1. a Si dangling bond (backed by two C and one N) with Sb in place of the Si near the interface of nitrided SiO2 on 4H-SiC(11-20), 0.7 Å into the 4H-SiC from interface 1: hybrid DFT (HSE06) (remark: one site in one model; one charge is only metastable; its depth differs with its charge; this method missed its lab check) -1/-2 trap level above the valence band edge of 4H-SiC 4.00 eV